Computed values

crystal	theory	remark	minimum nitride-plane buckling [Å]	depth of the channel electron gas [Å]
NbN-gated AlN/GaN (strain −0.5%, 6 ML barrier, In in atomic layer 4 of the channel)	PBE	planes in order from the GaN	0.59	8.04